First-principles data

We ran r²SCAN ΔSCF on a Ga atom (neighbours O at 1.95, 1.99 and 2.02 Å; H at 1.56 and 1.85 Å; nearest metal Ga at 2.94 Å; 1.56 Å from the defect) at an O vacancy holding two H (charge 0; as two H on metals; the missing O was bonded to 1 Ga and 2 Zn; nearest metals Ga at 1.8 Å, Zn at 2.0 Å, Zn at 2.8 Å, In at 2.9 Å and Ga at 3.7 Å) in underdense amorphous InGaZnO4 of density 4.75 g/cm³ (remark: not checked against measurements; a learned potential made the glass) and found that its gallium 2p core-level binding energy minus its mean value in the film without defects is -0.02 eV.
We ran PBEsol ΔSCF on r²SCAN geometries on As on the O site in monoclinic gallium oxide (charge -1, on the O site with 3 Ga at 1.84 to 1.94 Å, atom: Ga with 3 O at 1.85 to 1.87 Å and 1 As at 2.25 Å, 2.2 Å from the defect) (remark: such values missed their lab check, which had only other elements) and found that its gallium 2p core-electron binding energy minus its value at the same site in the defect-free lattice is -0.67 eV and its ΔEB(Ga 2p) relative to the perfect-crystal Ga site average is -0.60 eV.